Q: What does DFT (r2SCAN) give for Sn on Si's site at the Si core of the Frank partial of vacancy type in SiC (P63mc) (4H polytype, Burgers vector 1/4[0001], line along ⟨11-20⟩, fault plane (0001), lowest core structure found, one defect per 12.3 Å of line)?
A: The shortest interatomic distance from Sn in the bulk crystal (charge state 0) is 2.09 angstrom, the Löwdin partial charge of Sn in the bulk for the 0 charge state is 1.09 e and the defect-induced volume change upon relaxation in the bulk, charge 0 is 9.6 Å3.